DFT results

r²SCAN predicts that the (11-24) surface of SrNi2Ge (P63/mmc) (no spin) has a surface energy of 1.17 J/m2.
r²SCAN predicts that the (0001) rhombohedral La3O6Tb surface (#148) has a surface energy of 1.02 J/m2.
r²SCAN gives the (102) surface of Ti6ON2 (P42/mnm) a surface energy of 2.59 J/m2.
r²SCAN gives the (111) cubic Ni7Pt surface (#225) a surface energy of 1.99 J/m2.
r²SCAN predicts that the (210) orthorhombic InPdSr surface (#62) has a surface energy of 0.73 J/m2.
r²SCAN predicts that the (101) surface of LaRuSi3 (I4mm) has a surface energy of 1.51 J/m2.
r²SCAN predicts that the (10-11) surface of Ba2CaO3 (P-3m1) has a surface energy of 0.56 J/m2.
r²SCAN gives a (114)-oriented surface of tetragonal SrGe2 (strontium digermanide) (#141) a surface energy of 0.61 J/m2.
r²SCAN gives the (10-11) rhombohedral Ga3MgPt3 surface (#148) a surface energy of 1.31 J/m2.
r²SCAN+rVV10 gives the (100) surface of Sc2GeTe4 (I-42d) (remark: perhaps lowered by a distortion) a surface energy of 0.40 J/m2.
r²SCAN+rVV10 gives the (10-1) monoclinic CaGa3LaS7 surface (#4) a surface energy of 0.68 J/m2.
r²SCAN+rVV10 predicts that the (10-10) trigonal ordered Ga0.5Al0.5N surface (#156) has a surface energy of 2.33 J/m2.
r²SCAN+rVV10 gives the (0001) surface of KBO2 (R-3c) a surface energy of 0.43 J/m2.
r²SCAN gives the (11-23) surface of As4S10 (R3c) a surface energy of 0.03 J/m2.
r²SCAN gives a (10-10)-oriented surface of hexagonal ScTe (scandium monotelluride) (#194) a surface energy of 0.56 J/m2.
r²SCAN+rVV10 predicts that the (112) surface of MgGa2SiN4 (I-42m) (remark: may be polar) has a surface energy of 2.99 J/m2.
GGA-PBEsol predicts that the (101) tetragonal As4GeHg2Si surface (#82) has a surface energy of 0.56 J/m2.
r²SCAN gives the (114) tetragonal BeSb2Si surface (#122) a surface energy of 0.84 J/m2.
r²SCAN gives the (010) orthorhombic BPt3Zn surface (#63) a surface energy of 1.41 J/m2.
r²SCAN predicts that the (112) tetragonal Fe5Ga2Si surface (#123) has a surface energy of 1.55 J/m2.
r²SCAN gives the (210) tetragonal BaLi4Pd2 surface (#136) a surface energy of 0.64 J/m2.
r²SCAN+U predicts that the (001) monoclinic CrF5Zn surface (#15) has a surface energy of 0.56 J/m2.
r²SCAN+rVV10 gives the (11-20) surface of Ca3WO6 (R-3) a surface energy of 1.18 J/m2.
r²SCAN predicts that the (11-22) trigonal AlBiO6Te surface (#149) has a surface energy of 1.01 J/m2.